DFT results

Calculations on BaFeCr2O8 [P-1, No. 2] with r2SCAN+U shifted to the HSE06 gap yield a refractive index at long wavelengths of 2.28, an electronic permittivity of 5.18, a refractive index at 589 nm of 1.62, a birefringence at long wavelengths of 0.242, a birefringence at 589 nm of 1.170 and an onset of direct absorption at 1 per μm of 1.63 eV.